First-principles data

Compound; Symmetry; System; Theory; Remark; Result
IrCo5; P-62m; -; HSE06; -; maximum local spin moment 2.088 μ_B
MoRu7; P-6m2; (11-20) surface, 4.1 Å thin film; HISS; doubtful: it includes the strain energy of another functional's geometry; surface energy γ 3.28 J m⁻²
CaScCuSe3; P21/m; -; r²SCAN; -; formation energy -1.65 eV per atom
beta-cristobalite SiO2; I-42d; Br substituting for O, 1 in 16; LDA; -; "total spin magnetic moment of the cell 1 μ_B; maximum local spin moment 0.061 μ_B"
CoPd2; I4/mmm; (001) surface, 5.5 Å thin film; SOGGA; -; net magnetic moment μ 0.94 μB per atom
Sr3Ga3Ge2TaO14; P321; neutral Ge vacancy, 46-atom cell; GAM; -; "total spin magnetic moment of the cell 2 μ_B; maximum local spin moment 0.985 μ_B"
WPd4; I4/m; (001) surface, 9.6 Å thin film; WC; -; mean density of states in a window of roughly ±0.2 eV centred on E_F 0.887 states/eV per atom
Hf3NbN4; R-3m; Bi_Nb defect, substituted fraction x = 1/4; r²SCAN+SOC; -; mean density of states in a window of roughly ±0.4 eV centred on E_F 0.309 states/eV per atom
BaSrGeO4; P21/m; V_O^{0} defect (site 3 of 3), 28-atom host supercell, chemical potentials taken from the elemental phases; PBEsol+D3; doubtful: it includes the strain energy of another functional's geometry; defect formation enthalpy ΔH_f 4.08 eV
Ba2AuTe2F2; P-4m2; V_F^{0} defect (site 1 of 2), 28-atom host supercell, chemical potentials taken from the elemental phases; HSE06; doubtful: it includes the strain energy of another functional's geometry; defect formation enthalpy ΔH_f 4.25 eV
ε-Fe5Al8; -; Sn_Al defect (11-fold site), substituted fraction x = 1/16; SCAN+rVV10; doubtful: it includes the strain energy of another functional's geometry; energy of substitution 1.55 eV
Y5AsSb4; I4/mmm; -; SevenNet-0 (machine-learned potential); -; "Voigt–Reuss–Hill shear modulus 22.91 GPa; E_Hill 61.20 GPa; elastic tensor component C11 89.03 GPa; elastic tensor component C12 64.23 GPa; elastic tensor component C13 30.13 GPa; elastic tensor component C33 132.5 GPa"